Simulation summary

PBE+U run on KNa2CoF6 [Fm-3m] (remark: doubtful: it includes the strain energy of another functional's geometry) finished: mixing enthalpy with respect to Fm-3m K3CoF6 and Fm-3m Na3CoF6 = 108.8 meV per atom